Simulation summary

Compound, Symmetry, Case, Functional, Energy in PBE above the mixture of its competing phases [meV per atom]
Li4ZnF6, C2, compare: mixture, PBE against the same mixture, 16
barium lanthanum arsenide Ba2La3As4, "R-3m, no. 166", compare: mixture, PBE against the same mixture, 24
half-Heusler YNiBi, -, compare: mixture, PBE against the same mixture, -77
La(OH)3·5H2O, "Cm, no. 8", compare: mixture, PBE against the same mixture, 0.0
intermetallic Co4ZnAl3, "Im-3m, no. 229", compare: mixture, PBE against the same mixture, 13
calcium aluminum fluoride CaAlF5, "Pnma, no. 62", compare: mixture, PBE against the same mixture, -16
Ni3SiSe, P21/m, compare: mixture, PBE against the same mixture, 45
Cu3AsS4, "I-42m, no. 121", compare: mixture, PBE against the same mixture, 27
lanthanum iridium boride LaIr3B2, "P6/mmm, no. 191", compare: mixture, PBE against the same mixture, 32
InHf2NbO8, P1, compare: mixture, PBE against the same mixture, 37
intermetallic Mg5Ir2Pt, "I4_1/amd, no. 141", compare: mixture, PBE against the same mixture, 38
ThSnOS2, "P4/nmm, no. 129", compare: mixture, PBE against the same mixture, 40
rubidium hafnium zirconium oxide Rb2HfZr3O9, "R3m, no. 160", compare: mixture, PBE against the same mixture, 27
Sr3CaHfO6, R-3c, compare: mixture, PBE against the same mixture, 40
sodium thorium chloride Na3ThCl7, "P6_3mc, no. 186", compare: mixture, PBE against the same mixture, 29
gamma-MoC, "P-6m2, no. 187", compare: mixture, PBE against the same mixture, -19
sodium copper sulfide NaCuS, "P4/nmm, no. 129", compare: mixture, PBE against the same mixture, 54
BeMnO2, P-4m2, compare: mixture, PBE against the same mixture, 24
cesium rubidium calcium fluoride Cs2RbCaF5, "Pmm2, no. 25", compare: mixture, PBE against the same mixture, 17
magnesium cobalt nickel carbide MgCo2NiC, "P4/mmm, no. 123", compare: mixture, PBE against the same mixture, -15
Mg3TeSe2, R3m, compare: mixture, PBE against the same mixture, 9
rubidium manganese iron sulfide RbMnFeS3, "C222_1, no. 20", compare: mixture, PBE against the same mixture, -39
thallium platinum iodide Tl2PtI6, "P4/mnc, no. 128", compare: mixture, PBE against the same mixture, -22
Bi4O5Se, "P2/c, no. 13", compare: mixture, PBE against the same mixture, 29
strontium manganese chloride SrMnCl4, "I4_1/a, no. 88", compare: mixture, PBE against the same mixture, 9
tantalum tungsten carbide Ta3WC3, "R3m, no. 160", compare: mixture, PBE against the same mixture, 22
zinc palladium fluoride ZnPdF6, "R-3, no. 148", compare: mixture, PBE against the same mixture, -69
CoTiO2(OH)3, P1, compare: mixture, PBE against the same mixture, 49
copper molybdenum oxide Cu3MoO6, "P1, no. 1", compare: mixture, PBE against the same mixture, 94
Ti2O3F2, Cmmm, compare: mixture, PBE against the same mixture, 9
potassium platinum bromide K2PtBr4, "P4/mmm, no. 123", compare: mixture, PBE against the same mixture, 7
palladium tin fluoride PdSnF8, "Imm2, no. 44", compare: mixture, PBE against the same mixture, 33